First-principles data

tetragonal Pd$_{2}$InAl intermetallic in P4/mmm, (110)-oriented surface, 13.0 Å thick layer by DFT (r2SCAN) => average nearest-neighbour interatomic distance 2.628 angstrom, separation of the film's two opposite outermost atomic planes 11.32 angstrom, smallest interatomic separation 2.523 angstrom
cubic Mg$_{6}$SiO$_{8}$ in Fm$\bar{3}$m, neutral Mg monovacancy, 60-atom supercell, elemental reference states by DFT (LDA) (remark: doubtful: it includes the strain energy of another functional's geometry) => defect formation energy 9.2 eV
B1 scandium monoselenide(110) slab, 15.3 Å thick layer by BEEF-vdW => E$_{vac}$ − E$_{F}$ 3.4 eV
orthorhombic Ru$_{3}$Ir intermetallic in Pmmn, (100)-oriented surface, 4.3 Å thick layer by MS-B86bl => E$_{vac}$ − E$_{F}$ 5.0 eV
Sc4TiAs5 in I4/m, (100) surface, 8.4 Å film by DFT (r2SCAN) => electronic density of states near the Fermi level (within about 0.2 eV) 0.429 states/eV per atom
cubic Ba$_{2}$MgBiO$_{6}$ (barium magnesium bismuth oxide) in Fm$\bar{3}$m, neutral H at an interstitial site, supercell of 30 atoms by OFR2 => electronic density of states near the Fermi level (within about 0.4 eV) 0.628 states/eV per atom
Ti2Zn5Si in Pbam by HLE17 => theoretical E$_{g}$ 0.0 eV
RuRh3 in I4/mmm, (100) surface, 9.4 Å film by DFT (r2SCAN) => average nearest-neighbour interatomic distance 2.618 angstrom, separation of the film's two opposite outermost atomic planes 7.464 angstrom, smallest interatomic separation 2.587 angstrom
monoclinic Pd$_{3}$Pt$_{2}$NiGe$_{3}$ (palladium platinum nickel germanide) in Pm, Zn atom occupying a Pt lattice site (4-fold site), sublattice concentration 1/8 by hybrid DFT (HSE06) => energy of substitution 1.1 eV
tetragonal Mg$_{2}$RhAu intermetallic in P4/mmm, (110)-oriented surface, 11.4 Å thick layer by MS-B86bl => theoretical E$_{g}$ 0.0 eV
lanthanum indium zinc telluride (LaInZnTe3) in No. 11 by PET-MAD-S 1.6 (machine-learned potential) => bulk modulus K 19 GPa
tetragonal MgRh$_{2}$PtB (magnesium rhodium platinum boride) in P4/mmm, P atom occupying a B lattice site, sublattice concentration 1/8 by hybrid DFT (HSE06) => electronic density of states near the Fermi level (within about 0.4 eV) 0.453 states/eV per atom
rhombohedral BaNiCu$_{2}$ intermetallic in R3m, (11$\bar{2}$0)-oriented surface, 4.2 Å thick layer by DFT (r2SCAN) => electronic density of states near the Fermi level (within about 0.2 eV) 0.570 states/eV per atom
tetragonal RuPt$_{4}$ intermetallic in I4/m, neutral H at an interstitial site, 30-atom supercell, Pt-rich conditions by hybrid DFT (HSE06) (remark: doubtful: it includes the strain energy of another functional's geometry) => defect formation energy 0.5 eV
tetragonal Ga$_{2}$Al intermetallic in P4/mmm, neutral Al interstitial, 54-atom supercell, Ga-rich conditions by hybrid DFT (HSE06) (remark: doubtful: it includes the strain energy of another functional's geometry) => defect formation energy 0.5 eV
tetragonal Hf$_{4}$MoPd intermetallic in P4/mmm, (110)-oriented surface, 4.7 Å thick layer by r²SCAN+D3(BJ) => E$_{vac}$ − E$_{F}$ 4.1 eV
cubic Nb$_{6}$FePd intermetallic in Pm$\bar{3}$ by DFT (r2SCAN) => theoretical E$_{g}$ 0.0 eV
trigonal HfZr$_{3}$Sb$_{2}$As$_{2}$ in P3m1, Ge atom occupying an As lattice site (next to 6 Zr), sublattice concentration 1/8 by DFT (r2SCAN) => electronic density of states near the Fermi level (within about 0.4 eV) 0.343 states/eV per atom
tetragonal TaNbRu$_{2}$ intermetallic in P4/mmm by MACE-MPA-0 (machine-learned potential) => cell volume per atom 16 A^3/atom
orthorhombic HfMnSi (hafnium manganese silicide) in Pnma, As atom occupying a Si lattice site, 12.5% As doping by PBEsol+DMFT => maximum long-time d-shell magnetic moment in the paramagnetic phase 1.689 μ_B, highest instantaneous on-site magnetic moment of the d electrons 2.486 μ_B
TlMnSbI6 in P312 by DFT (r2SCAN) => lattice parameter a 7.643 angstrom, unit cell dimension c 7.615 angstrom
tetragonal Ca$_{2}$FeO$_{3}$Br in P4/nmm by DFT (LDA) (remark: not the ground state) => electronic density of states near the Fermi level (within about 0.4 eV) 0.341 states/eV per atom, maximum atom-resolved spin moment 3.634 μ_B
monoclinic AuAsTe$_{4}$(010) slab in C2/m, 6.3 Å thick layer by r²SCAN+SOC => ionization potential 5.0 eV
MgLa12In3 in P4/mmm, neutral La vacancy (site 4 of 5), 32-atom cell by hybrid DFT (HSE06) => electronic density of states near the Fermi level (within about 0.4 eV) 1.050 states/eV per atom